Calculated properties

Eu4PdZn12 in No. 229 by PBE+U => heat of formation -0.19 eV per atom
nickel(II) telluride in No. 194, lattice fixed to that of CrTe by MS2 => computed band gap E_g 0.00 eV
alpha-cesium lead triiodide in No. 221 by GGA-PBEsol => hole conductivity effective mass (directional harmonic mean) 0.109 m_e
ordered In0.5Al0.5Sb in No. 160 by revTPSS (remark: doubtful: it includes the strain energy of another functional's geometry) => energy relative to the F-43m ordering -0.007 meV atom⁻¹